Simulation summary

Formula & System & Functional & Remark & one-step enthalpy of activation, 298 K [kJ/mol] \\
\hline
gas-phase reaction Al(iPr-amd)(CH3)2 → Al(CH3CH(CH2)NC(CH3)NCH(CH3)CH3)(CH3) + CH4 & iPr-amd: N,N'-diisopropylacetamidinate & optB88-vdW//PBE0-D3(BJ) & the same calculation in ωB97M-V missed its lab check on main-group barriers & 262.9 \\